First-principles data

Within DFT-r2SCAN, Hf4AuC2As [P-6m2] is found to have an As 4s-band center vs. EF (occupied states) of -11.34 eV, a number of 4p electrons per arsenic atom in filled states of 3.7 and an As 4p-band center vs. EF (occupied states) of -3.30 eV.

Sr2Rh3Ge [R-3m] was studied in DFT-r2SCAN, where its interband part of Im ε(ω) at a photon energy of 3 eV equals 8.5 and its interband part of Im ε(ω) at a photon energy of 5 eV equals 6.5.

RhIn6Bi2 [P-62m] was studied in r2SCAN+rVV10, where its Rh 4d projected DOS at the Fermi level (states/eV per Rh atom) equals 0.42, its In 5s projected DOS at the Fermi level (states/eV per In atom) equals 0.13, its In 5p projected DOS at the Fermi level (states/eV per In atom) equals 0.23, its Bi 6s projected DOS at the Fermi level (states/eV per Bi atom) equals 0.060 and its Bi 6p projected DOS at the Fermi level (states/eV per Bi atom) equals 0.41.

SrAl2SnSi [P3m1] was studied in DFT-r2SCAN, where its Sr 4d projected DOS at the Fermi level (states/eV per Sr atom) equals 0.15, its Al 3p projected DOS at the Fermi level (states/eV per Al atom) equals 0.079, its Sn 5s projected DOS at the Fermi level (states/eV per Sn atom) equals 0.013, its Sn 5p projected DOS at the Fermi level (states/eV per Sn atom) equals 0.17 and its Si 3p projected DOS at the Fermi level (states/eV per Si atom) equals 0.097.